Formula; Symmetry; System; Functional; Remark; Result
Ga3InLa2Ni4; P-4m2; neutral antisite gallium on the lanthanum sublattice, 30-atom cell; r2SCAN+rVV10+SOC; -; DOS near EF (about ±0.4 eV) 0.680 states/eV per atom
PbRb2S4Th; P2/m; neutral sulfur vacancy defect (next to 2 Pb, 3 Rb and 1 Th), 32-atom cell, from the pure elements; PBEsol; -; formation enthalpy 3.61 eV
CoSiTa; F-43m; zirconium replacing tantalum, 1 in 8; PET-OMat-S (machine-learned potential); -; energy of substitution -0.33 eV
Pt2S5Se3Te2; P1; -; rVV10; -; "Hill shear modulus 15.74 GPa; VRH-averaged elastic modulus E 41.50 GPa; highest Gamma-point phonon wavenumber of the calculated cell 278.0 cm-1; excess enthalpy over a mechanical mixture of C2/m PtTeSe4 and C2/m PtTeS4 -0.017 meV/atom; Hill-averaged Poisson ratio 0.319"
B6Ge2Ir6Sn; Fmmm; -; optPBE-vdW; -; DOS near EF (about ±0.4 eV) 0.370 states/eV per atom
Ca3Mo2O10Pb; Pmm2; -; rev-vdW-DF2; doubtful: the cell and its end members may not have kept one structure; excess enthalpy over a mechanical mixture of I4mm Pb2MoO5 and I4mm Ca2MoO5 0.519 meV/atom
V4Pd5; I4/mmm; (001) surface, 7.4 Å film; r2SCAN; -; surface energy 1.97 J/m2
GeO8Zn6; Fm-3m; -; PBEsol; -; atomic volume 10.3 Å³/atom